Computed values

K4CaAl2H12 (R-3m) was studied in DFT (r2SCAN), where its mass that the first step gives off as H2 equals 2.30 %. NaCoH4 (Imma) was studied in DFT (r2SCAN), where its mass that the first step gives off as H2 equals 2.35 %. Within DFT (r2SCAN), LaYH4 (P4/mmm) is found to have a mass that the first step gives off as H2 of 0.87 %. Li4RhBeH4 (P4mm) was studied in DFT (r2SCAN), where its mass that the first step gives off as H2 equals 0.35 %. Within DFT (r2SCAN), CsMgFeH7 (C2) is found to have a mass that the first step gives off as H2 of 0.46 %. LiAlH4 (Pnma) was studied in DFT (r2SCAN), where its mass that the first step gives off as H2 equals 5.31 %. Within DFT (r2SCAN), Y3SiH4 (P4/mmm) is found to have a mass that the first step gives off as H2 of 0.45 %.